Simulation summary

At the LAK on r2SCAN geometries level, a Ga atom (bonded to 5 O; 1.87 Å from the defect) at an O vacancy (charge +2; the missing O was bonded to 3 Ga; nearest metals Ga at 1.9 Å, Ga at 1.9 Å, Ga at 2.0 Å, Ga at 3.5 Å and Ga at 3.6 Å) in amorphous In-Ga mixed oxide with a molar In-to-Ga ratio of 1:5 (remark: such values missed their lab check; a learned potential made the glass) shows a quadrupole coupling C_Q of ⁷¹Ga of -24.7 MHz.
According to LAK on r2SCAN geometries, a Ga atom (bonded to 4 O; 2.92 Å from the defect) at interstitial H (charge -1; as a hydroxyl; nearest metals Zn at 2.2 Å, Zn at 2.5 Å, Ga at 2.5 Å, Ga at 2.7 Å and Ga at 2.7 Å) in amorphous Ga-Zn mixed oxide with a molar Ga-to-Zn ratio of 2:1 (remark: such values missed their lab check; a learned potential made the glass; the structure isn't a minimum in HSE06; metals trap two of the electrons; includes a lasting rearrangement of the glass) has a quadrupole coupling C_Q of ⁷¹Ga of 4.8 MHz.